yttrium boride YB$_{4}$ (No. 127) by r2SCAN -> ΔH$_{f}$ -0.66 eV/atom [measured: formation enthalpy -261.7 kJ/mol (UB4 type, 298 K, reaction calorimetry with Pt)]